According to revPBE, Mg3ZnO4 in Cmmm (remark: doubtful: it includes the strain energy of another functional's geometry) has a ΔE (vs. R-3m phase) of -2.57 meV per atom.